DFT results

gaseous GaMe2Et⁺, doublet, cation of: ethyldimethylgallium by ωB97X-D3(BJ) → vibrational zero-point energy 3.676 eV
gaseous RuEt(CO)⁻, singlet, anion of: carbonyl(ethyl)ruthenium by ωB97X-D3(BJ) (remark: a ground state's spin is unsure) → vibrational zero-point energy 1.940 eV
gaseous CHF2OCH3⁻, doublet, in loosely held pieces, anion of: difluoromethyl methyl ether by ωB97X-D3(BJ) (remark: the ion is at best metastable) → vibrational zero-point energy 1.486 eV
gaseous F2, name: fluorine by ωB97X-D3(BJ) → vibrational zero-point energy 0.069 eV, harmonic frequency ω$_{e}$ 1106 cm-1
gaseous benzotriazole by ωB97X-D3(BJ) → vibrational zero-point energy 2.934 eV
gaseous Ga(SMe)3, name: tris(methanethiolato)gallium by ωB97X-D3(BJ) → vibrational zero-point energy 3.237 eV
gaseous Ru(tBu-dad)⁻, doublet, anion of: (1,4-di-tert-butyl-1,4-diazabutadiene)ruthenium by ωB97X-D3(BJ) → vibrational zero-point energy 7.764 eV
gaseous CdBr2⁺, doublet, cation of: cadmium dibromide by ωB97X-D3(BJ) → vibrational zero-point energy 0.035 eV
gaseous GaMe2(NCO), name: (isocyanato)dimethylgallium by ωB97X-D3(BJ) → vibrational zero-point energy 2.324 eV
gaseous Pd(O2CH)2⁻, doublet, anion of: bis(formato)palladium by ωB97X-D3(BJ) → vibrational zero-point energy 1.238 eV
gaseous Mo(iPrCp)H2⁻, quintet, anion of: dihydrido(isopropylcyclopentadienyl)molybdenum by ωB97X-D3(BJ) (remark: a ground state's spin is unsure) → vibrational zero-point energy 4.831 eV
gaseous HfCl(OMe)3, name: chlorotrimethoxohafnium by ωB97X-D3(BJ) → vibrational zero-point energy 3.430 eV